When an O atom (of a hydroxyl; neighbours Zn at 2.02 Å (which has 4 O), In at 2.21 Å (6 O), Zn at 2.27 Å (5 O); H at 0.990 Å; 0.99 Å from the defect) at interstitial H (charge +1; as a hydroxyl; nearest metals Zn at 2.4 Å, In at 2.5 Å, Zn at 2.6 Å, In at 2.6 Å and In at 2.7 Å) in amorphous In-Zn oxide (In:Zn = 1:1) is calculated with HSE06 on r2SCAN geometries (remark: such values missed their lab check; a learned potential made the glass; the sign means little, as η is near 1), the nuclear quadrupole coupling constant C_Q of ¹⁷O is 4.62 MHz and the η (EFG) is 0.88.